| Crystal | Space group | System | Theory | Remark | Result |
|---|---|---|---|---|---|
| triclinic Sr₂Ni₂SbAsN | P1 | - | GGA-PBEsol | - | density of states within about 0.4 eV of the Fermi energy 0.585 states/eV per atom; formation energy referenced to the C2/m phases of Sr₂Ni₂As₂N and Sr₂Ni₂Sb₂N 16.59 meV/atom |
| cubic Pd₇Cu | Fm-3m | - | HSE | - | density of states within about 0.4 eV of the Fermi energy 0.960 states/eV per atom |
| monoclinic Hf₃CuGa₃ | C2/m | Hf-site Ta (9-fold site), 8.33% Ta doping | r²SCAN | - | density of states within about 0.4 eV of the Fermi energy 0.512 states/eV per atom |
| MgPd3Au3 | P63/m | - | GGA-PBEsol | - | density of states within about 0.4 eV of the Fermi energy 0.349 states/eV per atom; G_Hill 47.70 GPa; Young's modulus (Voigt–Reuss–Hill average) 130.2 GPa; elastic stiffness coefficient c11 241.3 GPa; elastic stiffness coefficient c12 135.5 GPa; elastic stiffness coefficient c13 108.2 GPa |
| tetragonal Nb₂Pt₉Au | P4/mmm | - | r²SCAN | - | density of states within about 0.4 eV of the Fermi energy 0.455 states/eV per atom |
| Ni7AgB4 | Imma | middle pair | r2SCAN+SOC | - | density of states within about 0.4 eV of the Fermi energy 0.565 states/eV per atom |
| tetragonal Nb₂Pd₉Bi | P4/mmm | neutral Pd vacancy (site 1 of 4), 24 atoms/cell | GGA-PBEsol | - | density of states within about 0.4 eV of the Fermi energy 0.675 states/eV per atom |
| monoclinic W₅MoIr₅Cu | Pm | W-site Re (site 5 of 5), 1 out of 10 | HISS | - | density of states within about 0.4 eV of the Fermi energy 0.401 states/eV per atom |
| Ba2Al7Ge | P-4m2 | neutral C interstitial, 40-atom cell | r2SCAN+SOC | - | density of states within about 0.4 eV of the Fermi energy 0.256 states/eV per atom |
| tetragonal Pt₃Al | P4/mbm | Pt-site Ru (site 1 of 3), 1 out of 24 | GGA-PBEsol | - | density of states within about 0.4 eV of the Fermi energy 0.628 states/eV per atom |
| cubic MgCo | Fd-3m | neutral Co vacancy (site 1 of 2), 24 atoms/cell | rev-vdW-DF2 | - | density of states within about 0.4 eV of the Fermi energy 1.056 states/eV per atom; spin polarization ratio near the Fermi energy -50.36 %; net magnetic moment of the simulation cell (spin only) 12.86 μ_B; maximum spin magnetic moment on a single atom 1.463 μ_B |
| MgLaPd2Zn | I-4m2 | neutral Mg vacancy, 25-atom cell | GGA-PBEsol | - | density of states within about 0.4 eV of the Fermi energy 0.491 states/eV per atom |
| triclinic Y₆Ge₂Se₃S | P-1 | neutral Y vacancy (next to 3 Ge and 3 Se), 36 atoms/cell | HSE | - | density of states within about 0.4 eV of the Fermi energy 0.196 states/eV per atom |
| monoclinic Ti₄CuBi₂ | C2/c | neutral Bi vacancy, 28 atoms/cell | SOGGA | - | density of states within about 0.4 eV of the Fermi energy 1.384 states/eV per atom |
| monoclinic TaW₃S₄Se₄ | Cm | - | DFT-LDA | - | density of states within about 0.4 eV of the Fermi energy 0.285 states/eV per atom |
| trigonal TiB₂ | P-3m1 | - | HSE | - | density of states within about 0.4 eV of the Fermi energy 0.107 states/eV per atom |
| LaFe3Ge2 | P63/mmc | neutral O interstitial, 36-atom cell | GGA-PBEsol | doubtful: the cell isn't fully relaxed | density of states within about 0.4 eV of the Fermi energy 0.818 states/eV per atom; spin polarization ratio near the Fermi energy -22.78 %; net magnetic moment of the simulation cell (spin only) 29.11 μ_B; maximum spin magnetic moment on a single atom 2.474 μ_B |
| Ti3CoS6 | R-3 | - | HSE | - | density of states within about 0.4 eV of the Fermi energy 0.442 states/eV per atom |
| orthorhombic Mo₂VSnS₈ | Imm2 | - | r²SCAN | - | density of states within about 0.4 eV of the Fermi energy 0.211 states/eV per atom; spin polarization ratio near the Fermi energy 34.63 %; maximum spin magnetic moment on a single atom 1.233 μ_B |
| rhombohedral Hf₂V₃Fe | R-3m | Hf-site Ta, 1 out of 8 | SOGGA | - | density of states within about 0.4 eV of the Fermi energy 0.924 states/eV per atom |
| tetragonal Y₂Sc₂O | P4/mmm | Sc-site In (12-fold site), 1 out of 12 | r2SCAN+SOC | - | density of states within about 0.4 eV of the Fermi energy 0.993 states/eV per atom |
| TiNb2Ru4Al | R-3m | neutral Ti vacancy, 32-atom cell | r²SCAN | - | density of states within about 0.4 eV of the Fermi energy 0.184 states/eV per atom |
| tetragonal TaMoN | P4/nmm | N-site Se, 25% Se doping | r2SCAN+SOC | - | density of states within about 0.4 eV of the Fermi energy 0.289 states/eV per atom |
| tetragonal Ag₅ZnSb | P4/mmm | Zn-site Li, 1 out of 4 | r2SCAN+rVV10 | - | density of states within about 0.4 eV of the Fermi energy 0.339 states/eV per atom |
| tetragonal MgHf₃Pd₄ | P4/mmm | neutral Hf vacancy (site 1 of 3), 32 atoms/cell | r²SCAN | - | density of states within about 0.4 eV of the Fermi energy 0.623 states/eV per atom |
| tetragonal Ti₄HfGe₃ | I4/mcm | - | MVS | - | density of states within about 0.4 eV of the Fermi energy 0.756 states/eV per atom |
| tetragonal LaZnSi | I-4m2 | neutral La vacancy (next to 8 Si and 4 Zn), 30 atoms/cell | HSE | - | density of states within about 0.4 eV of the Fermi energy 0.414 states/eV per atom |
| C15 NbCr₂ | - | - | TM | - | density of states within about 0.4 eV of the Fermi energy 1.097 states/eV per atom |
| A15 V₃Sn | - | - | optB88-vdW | - | density of states within about 0.4 eV of the Fermi energy 1.426 states/eV per atom |
| beta1-Ni₃Si | - | - | vdW-DF3-opt2 | - | density of states within about 0.4 eV of the Fermi energy 0.626 states/eV per atom |
| hexagonal Hf₄GaAlN₂ | P-6m2 | - | r2SCAN-L | - | density of states within about 0.4 eV of the Fermi energy 0.326 states/eV per atom |
| trigonal Nb₂Sn₂S₇Se | P3m1 | Nb-site Bi (next to 3 S and 3 Se), 1 out of 6 | rVV10 | - | density of states within about 0.4 eV of the Fermi energy 0.404 states/eV per atom |